First-principles data

## Ba4AsP11 (space group P1, triclinic)
DFT-HSE06 results
highest Gamma-point phonon wavenumber of the calculated cell: 477.5 cm-1
enthalpy of mixing ΔH_mix from the P21/c end members BaP3 and BaAs3: 1.723 meV atom⁻¹

## SrMg2BiSb (space group Cmcm, orthorhombic)
PET-OMAD-S (machine-learned potential) results
highest Gamma-point phonon wavenumber of the calculated cell: 290.4 cm-1

## GaWO4F (space group P4/nmm)
DFT-HSE06 results
highest Gamma-point phonon wavenumber of the calculated cell: 1059 cm-1

## ZnSe (space group P4_2/mnm, tetragonal)
DFT-PBEsol results
highest Gamma-point phonon wavenumber of the calculated cell: 232.9 cm-1

## TaNbCo2Si2 (space group P-4m2, tetragonal)
DFT-HSE06 results
highest Gamma-point phonon wavenumber of the calculated cell: 393.1 cm-1
enthalpy of mixing ΔH_mix from the F-43m end members NbCoSi and TaCoSi: -0.337 meV atom⁻¹

## InAl3P2As2 (space group Cmm2, orthorhombic)
DFT-r2SCAN results
highest Gamma-point phonon wavenumber of the calculated cell: 407.8 cm-1

## ilmenite-type MgSnO3
r2SCAN+D3(BJ) results
highest Gamma-point phonon wavenumber of the calculated cell: 648.1 cm-1

## Lu3ScC2Cl4 (space group Pm, monoclinic)
r2SCAN+D3(BJ) results
highest Gamma-point phonon wavenumber of the calculated cell: 581.4 cm-1
enthalpy of mixing ΔH_mix from the R-3m end members Lu2CCl2 and Sc2CCl2: 5.597 meV atom⁻¹

## Pt5Sn (space group C2/m)
PET-MAD-S 1.6 (machine-learned potential) results
highest Gamma-point phonon wavenumber of the calculated cell: 173.7 cm-1

## Hg3Se2S (space group Cm)
Stillinger-Weber (force field) results
highest Gamma-point phonon wavenumber of the calculated cell: 336.5 cm-1

## Ag2AlBTe4 (space group I-4, tetragonal)
DFT-PBEsol results
highest Gamma-point phonon wavenumber of the calculated cell: 492.7 cm-1

## CsRb2AgF4 (space group Imm2, orthorhombic)
DFT-PBEsol results
highest Gamma-point phonon wavenumber of the calculated cell: 318.2 cm-1

## Na5LiO6 (space group Cm, monoclinic)
DFT-PBEsol results
highest Gamma-point phonon wavenumber of the calculated cell: 859.1 cm-1

## Ag2B2Te2SSe (space group C2, monoclinic)
PET-OMat-S (machine-learned potential) results
highest Gamma-point phonon wavenumber of the calculated cell: 617.1 cm-1

## antiperovskite Ca3PbO (space group Pm-3m, cubic)
MACE-MPA-0 (machine-learned potential) results
highest Gamma-point phonon wavenumber of the calculated cell: 276.9 cm-1

## HfSnSe4 (space group Cm)
rVV10 results
highest Gamma-point phonon wavenumber of the calculated cell: 239.8 cm-1

## Ir2RhP3I5Cl (space group Cm, monoclinic)
r2SCAN+D3(BJ) results
highest Gamma-point phonon wavenumber of the calculated cell: 480.9 cm-1
enthalpy of mixing ΔH_mix from the P31m end members Rh3P3I5Cl and Ir3P3I5Cl: -2.261 meV atom⁻¹

## NbZnPt2 (space group P4/mmm, tetragonal)
PET-OMat-S (machine-learned potential) results
highest Gamma-point phonon wavenumber of the calculated cell: 233.1 cm-1
enthalpy of mixing ΔH_mix from the P4/mmm end members NbPt and ZnPt: 244.5 meV atom⁻¹

## WO3 (space group P4/nmm, tetragonal), under biaxial strain of -3.6% in the (100) plane
PET-OMAD-S (machine-learned potential) results
remark: doubtful: the cell's symmetry or starting geometry may have kept it from a lower structure
highest Gamma-point phonon wavenumber of the calculated cell: 1043 cm-1
E_strain: 38.20 meV atom⁻¹
half-trace of the in-plane stress tensor (compression negative): -7.706 GPa

## In2Sb2SeSTe4 (space group Cm, monoclinic)
r2SCAN+D3(BJ) results
highest Gamma-point phonon wavenumber of the calculated cell: 218.1 cm-1
enthalpy of mixing ΔH_mix from the C2/m end members InSbSeTe2 and InSbSTe2: 3.467 meV atom⁻¹

## MgAlIn2 (space group F222, orthorhombic)
PET-OMat-S (machine-learned potential) results
highest Gamma-point phonon wavenumber of the calculated cell: 194.4 cm-1

## NaLi3Be2Te4 (space group Cm, monoclinic)
PET-MAD-S 1.6 (machine-learned potential) results
highest Gamma-point phonon wavenumber of the calculated cell: 434.2 cm-1

## Li2Ga2SeS3 (space group C2, monoclinic)
DFT-HSE06 results
highest Gamma-point phonon wavenumber of the calculated cell: 371.2 cm-1
enthalpy of mixing ΔH_mix from the I-42d end members LiGaS2 and LiGaSe2: 3.735 meV atom⁻¹

## CaMgTi2O6 (space group R3, rhombohedral)
DFT (LDA) results
highest Gamma-point phonon wavenumber of the calculated cell: 749.0 cm-1
enthalpy of mixing ΔH_mix from the R-3 end members MgTiO3 and CaTiO3: 5.671 meV atom⁻¹